With r2SCAN meta-GGA, we obtain for ZrGeSi2O8 [P3, no. 143] a volume of 18.7 A^3/atom.